Cs2Ni3F8 (C2/m) by r2SCAN+U -> calculated band gap 4.85 eV